{"formula": "In₆N₂P₃Sb", "sg": "No. 6", "case": "substitutional Te impurity at the P site (site 2 of 3), 1 out of 6", "xc": "DFT (r2SCAN)", "density of states within about 0.4 eV of the Fermi level [states/eV per atom]": 0.140}
{"formula": "Be₂H₃BO₅", "sg": "No. 1", "xc": "r2SCAN+D3(BJ)", "formation energy [eV per atom]": -2.14}
{"formula": "MnCoTe₂", "sg": "No. 115", "case": "ultrathin sheet, 1-layer-thick film", "xc": "rVV10", "remark": "doubtful", "spin polarisation near the Fermi level [%]": -27.16}
{"formula": "SrPd₂P₄", "sg": "No. 139", "xc": "hybrid DFT (HSE06)", "density of states within about 0.2 eV of the Fermi level [states/eV per atom]": 0.076}
{"formula": "La₆AuAg", "sg": "No. 12", "case": "substitutional Cu impurity at the Ag site, 1 out of 4", "xc": "DFT (PBEsol)", "density of states within about 0.4 eV of the Fermi level [states/eV per atom]": 1.175}
{"formula": "Ti₆BSb₂", "sg": "No. 189", "case": "substitutional Hf impurity at the Ti site (14-fold site), 1 out of 18", "xc": "r2SCAN+D3(BJ)-ATM+SOC", "density of states within about 0.4 eV of the Fermi level [states/eV per atom]": 0.569}
{"formula": "InAl3N2P2", "sg": "P3m1", "xc": "DFT (r2SCAN)", "lowest optical phonon at the zone centre (negative if imaginary) [cm⁻¹]": 55.62}
{"formula": "K2CdSnS4", "sg": "I-42m", "case": "(001) surface, 10.1 Å film", "xc": "DFT (r2SCAN)", "theoretical smallest direct gap [eV]": 0.455}
{"formula": "Au4Cu4Ge", "sg": "I4/mmm", "case": "In substituting for Au, 1 in 12", "xc": "HISS", "density of states within about 0.4 eV of the Fermi level [states/eV per atom]": 0.223}
{"formula": "La2PdCu3Al4", "sg": "C222", "xc": "HISS", "density of states within about 0.4 eV of the Fermi level [states/eV per atom]": 0.524}
{"formula": "In₂TiF₆", "sg": "No. 12", "case": "substitutional Cl impurity at the F site (site 1 of 2), 1 out of 18", "xc": "DFT (PBEsol)", "mean distance from the doped site to its nearest neighbour [Å]": 2.428, "change in volume per atom [%]": 3.280}
{"formula": "Mo₄C₃", "sg": "No. 160", "xc": "DFT (r2SCAN)", "lattice constant a [Å]": 3.014, "lattice constant c [Å]": 29.91, "density [g/cm³]": 8.889, "mean distance to the nearest neighbour [Å]": 2.134, "shortest distance between two atoms [Å]": 2.066}